First-principles data

Q: What does rev-vdW-DF2 on r2SCAN+rVV10 geometries give for one Kr atom in Si36O75H6 model of amorphous SiO2 with a 1:6 OH-to-Si ratio (bottleneck geometry for a single cell: centre to nearest atom of the empty glass 2.09 Å, ring composition 9 Si and 9 O, shortest guest–glass separation Kr···O 2.74 Å) (remark: not checked against measurements; the glass is a bond-switching model)?
A: The activation energy for permeation, from the gas phase to the top of the easiest path through the glass is 1.91 eV and the energy barrier for diffusion along the easiest path through the glass (highest point minus lowest-energy site) is 2.07 eV.

Q: What does r2SCAN-D4/SMD//B3LYP-D4 with no outer waters give for the formation of [Cu(C4H5NO4)(H2O)]⁻ from [Cu(H2O)4]⁺ and C4H5NO4²⁻ in aqueous solution with release of 3 H2O (ligand, in any protonation state: iminodiacetate) (remark: the same calculation in ωB97M-V/SMD missed its lab check; the method's mean absolute error on like measurements is 8.8 log units)?
A: The log10 K_assoc at T = 25 °C is 13.5.

Task: estimate the rev-vdW-DF2 result for the reaction MoF6(g) + 7 SiH2I2(g) → MoSi2(s) + 3/2 SiF4(g) + 7/2 SiI4(g) + 7 H2(g) (remark: this method missed its lab check, putting depositions too far uphill).
Answer: E_elec(products) − E_elec(reactants) -8.08 eV, Gibbs free energy of reaction at 200 °C and 1 bar partial pressure of each gas -9.57 eV, Gibbs free energy of reaction at 300 °C and 1 bar partial pressure of each gas -9.84 eV and Gibbs free energy of reaction at 400 °C and 1 bar partial pressure of each gas -10.12 eV

Q: What does r2SCAN with half a core hole give for an O atom (of a hydroxyl; neighbours In at 2.07 Å (which has 4 O), In at 2.18 Å (5 O); H at 0.981 Å; 0.98 Å from the defect) at interstitial H (charge +1; as a hydroxyl; nearest metals In at 2.6 Å, In at 2.7 Å, Ga at 2.8 Å, In at 2.8 Å and Ga at 2.9 Å) in non-crystalline In-Ga oxide of metal composition In:Ga = 1:1 (broadening = 1 eV, energy calibrated to expt. ZnO peak) (remark: not checked against measurements; a learned potential made the glass)?
A: The O K-edge XANES peak height (absolute cross section, peak 1 of 2) is 0.62 Mb and the σ_abs at O K-edge peak 2 of 2 is 1.55 Mb.

Task: estimate the PBEsol ΔSCF on r2SCAN+rVV10 geometries result for an O atom (in C2H5Cl2HfO2; bonded to C and Hf; accepting an H bond from O) of the adsorbed product of the step O-HfCl3* + glycol → O-HfCl2(OCH2CH2OH)* + HCl (earlier: HfCl4 binds at O-H and loses Cl as HCl) on SiO2(101) (α-cristobalite, single SiOH: 4.9 nm⁻²) (adsorbed at a surface density of 0.61 × 10¹⁴ per cm²) (remark: its lab check passed, but had no case like this; the product may have lower forms).
Answer: O 1s core ionization energy (relative to the vacuum level of the surface with no adsorbate, calibrated using one experimental peak) 537.58 eV and O 1s BE shift from the substrate signal -0.36 eV

Q: What does r2SCAN+rVV10 give for the etch step *InF2 + HF(g) → *InF2-F + H (on 1 O) (HF splitting its H-F bond) on fluorinated bixbyite In2O3(111), with 3.4 bridging F per nm² (1.78 nm² cell) (remark: not checked against measurements; no saddle was found; the barrier from the intact adsorbed state is unknown)?
A: The reaction barrier relative to the initial structure of the pathway is 0.00 eV.

Q: What does rev-vdW-DF2//r2SCAN+rVV10 give for the reaction [C4H7O2]* + HfCl4 → Cl* + [C4H7O2]HfCl3* at a full inhibitor layer of butanoic acid (bound by nPrCOOH → C4H7O2* + ½ H2; 6.3 per nm²), less one molecule per cell, on clean Ru(0001) surface (in-plane cell area 1.57 nm²) (remark: not checked against measurements)?
A: The energy of the adsorbed products relative to the separated reactants is 0.43 eV.

Q: What does DFT-HSE06 give for a C_N center in h-BN (P63/mmc) (at the measured lattice, charge 0, spin 1/2, about D3h symmetry, nucleus: C with 3 B at 1.51 Å, part of the defect and with the most spin)?
A: The carbon-13 contact hyperfine coupling is 28.5 MHz, the ¹³C anisotropic hyperfine parameter b (A∥ = a + 2b) is 54.7 MHz, the ∫(ρ↑ − ρ↓) dV over the atom's Voronoi cell is 0.614 electrons, the N_s↑ − N_s↓ in the atom's PAW sphere is 0.014 electrons and the spin-up minus spin-down p occupation in the atom's PAW sphere is 0.303 electrons.

Q: What does LAK on r2SCAN geometries give for SnO2 (P42/mnm) at a substitutional Bi doping level of 5.7×10²⁰/cm³ (2.08% of Sn positions) (neutral dopants on a regular lattice, r2SCAN cell of the dopant-free crystal, SOC off) (remark: not checked against measurements)?
A: The computed mean energy of the minority-spin in-gap impurity band above the valence band maximum is 2.07 eV, the computed low-energy edge of the spin-minority impurity band (IB) in the forbidden gap, measured from the VB top is 1.77 eV, the computed top of the minority-spin in-gap impurity band relative to the VBM is 2.14 eV, the filling fraction of the minority-spin dopant-induced band in the bandgap is 0.0 %, the in-gap IB weight on Bi (minority spin, ↓) is 29 % and the degree of localisation of the minority-spin in-gap impurity band on the atoms neighbouring Bi is 41 %.

Q: What does r2SCAN ΔSCF give for a Hf_Ge center in rutile GeO2 (charge 0, atom: Ge with 6 O at 1.86 to 1.92 Å, 2.9 Å from the defect) (remark: such values missed their lab check)?
A: The Ge 2p core-level shift relative to the perfect crystal is -0.07 eV, the initial-state Ge 2p binding-energy shift with respect to the pristine crystal is -0.07 eV and the ΔE_B(Ge 2p) due to final-state effects (vs. the pristine host) is 0.00 eV.

Q: What does transition-state theory on optB88-vdW//r2SCAN+rVV10 give for the reaction [C2H2N3]* + Hf(NMe2)4 → NMe2* + [C2H2N3]Hf(NMe2)3* (Hf(NMe2)4 = tetrakis(dimethylamido)hafnium) at a full inhibitor layer of 1,2,4-triazole (bound by triazole + OH* → C2H2N3* + H2O; 4.2 per nm²), less one molecule per cell, on amorphous HfO2 with 6.7 OH/nm² (cell footprint 1.19 nm², gas pressure set to 10 Pa) (remark: not checked against measurements; from a constrained structure, not a true saddle; one patch of a glass that a learned potential made; with estimated vibrations)?
A: The log k (base 10, k in s⁻¹) for the surface reaction from the adsorbed state at 250 °C is 1.8.

Q: What does r2SCAN+rVV10 give for an inhibitor layer of pyridine (bound by pyridine → C5H4N* + ½ H2) on TiN (100), bare (1.78 nm² surface unit cell, packing density 0.6 molecules/nm²) (remark: its electronic state is in doubt)?
A: The mean C-Ti bond length to the surface is 2.22 Å, the mean N-Ti bond length to the surface is 2.21 Å, the mean Bader charge of the largest adsorbed fragment of a molecule is -0.65 e and the change in the surface-normal dipole moment per cell compared with the uninhibited surface, positive if its positive end is on the vacuum side is 0.03 e Å.

Q: What does LAK give for TiBe12 (I4/mmm) (r2SCAN-optimized geometry)?
A: The Sharvin conductance per unit area through the (001) plane is 0.798 ×10¹⁵ S/m², the Sharvin conductance per unit area through the (100) plane is 0.476 ×10¹⁵ S/m², the Sharvin conductance per unit area through the (110) plane is 0.503 ×10¹⁵ S/m², the Sharvin conductance per unit area through the (101) plane is 0.741 ×10¹⁵ S/m² and the Sharvin conductance per unit area through the (111) plane is 0.707 ×10¹⁵ S/m².

Task: estimate the RPBE on rescaled r2SCAN geometries result for a freestanding (111) thin film (t = 1.73 nm) of NiAl (Pm-3m) (21 atomic layers, symmetric Al termination) (remark: not checked against measurements).
Answer: energy ΔE above the bulk crystal at T = 0 K with Al metal as the reservoir for atoms in excess of stoichiometry 0.121 eV per atom and excess energy per unit nominal surface area at 0 K with metallic aluminum as the reference for surplus atoms 1.38 J m⁻²

Task: estimate the r2SCAN ΔSCF on r2SCAN+rVV10 geometries result for a surface O atom (bonded to 3 Al, and to Hf of the adsorbate; level with the adsorbate-free surface's top heavy atom; one of 3 alike) beside reacted HfI4 (split into HfI3 (on Al and O) and I (on Al)) on bare α-Al2O3(0001) (coverage 0.73 per nm²) (remark: its lab check passed, but had no case like this; other products may be lower).
Answer: O 1s core ionization energy (relative to the vacuum level of the surface with no adsorbate, calibrated using one experimental peak) 536.73 eV, O 1s BE shift from the substrate signal 1.39 eV, ΔBE_initial(O 1s) vs. substrate peak 1.76 eV and O 1s core-level shift from the substrate line (final-state part only) -0.37 eV

Q: What does transition-state theory on RPBE//r2SCAN+rVV10 give for the reaction CH3* + H* → CH4(g) (recombinative desorption) at an adatom and the nearest rest atom (N-CH3 and Ga-H) on otherwise H-terminated GaN(0001)-(2×2) with N adatoms (in-plane supercell area 1.05 nm²) (remark: r2SCAN+rVV10 missed its lab check on barriers; a spin crossing wasn't calculated; its electronic state is in doubt)?
A: The log10 of the rate coefficient for crossing the barrier, in s⁻¹, at 700 °C is -2.5, the log10 of the rate coefficient for crossing the barrier, in s⁻¹, at 900 °C is 0.7 and the log10 of the rate coefficient for crossing the barrier, in s⁻¹, at 1100 °C is 3.0.